We ran transition-state theory on RPBE//r²SCAN+rVV10 on the reaction Zn(C2H5)2(g) + H* → ZnC2H5* + C2H6(g) (exchange with a surface group; the molecule's C atom bonds to the surface group's H atom, and the rest of the molecule stays on the surface) at a surface N adatom on H-covered GaN(0001) with a 2×2 N-adatom reconstruction (1.05 nm² cell) (remark: not checked against measurements; a lower path may exist) and found that its log10 r (r in s⁻¹ per free site), from the gas phase at 1 Torr and 700 °C is -8.2, its log10 r (r in s⁻¹ per free site), from the gas phase at 1 Torr and 900 °C is -6.4 and its log10 r (r in s⁻¹ per free site), from the gas phase at 1 Torr and 1100 °C is -5.1.